Simulation summary

Crystal, Symmetry, Theory, Remark, Photon energy at which absorption reaches 1 per μm [eV]
CsNbMoO6, Ima2, "r2SCAN with independent particles and HSE06's gap, where absorption reaches 1 per μm", "by direct transitions alone, 0.15 eV above the indirect gap", 4.17